formula & symmetry & theory & wavenumber of the lowest-lying optical phonon at the Brillouin zone centre (negative if imaginary) [cm^-1] \\
\hline
CsRbK$_{2}$Br$_{4}$ & P2/m, No. 10 & PET-OMat-S+D3(BJ) (machine-learned potential) & 29.65 \\